{"compound": "Hf₂ZrC₂N", "space_group": "P3m1", "method": "MS-B86bl", "N(E) within ~0.2 eV of EF [states/eV per atom]": 0.160}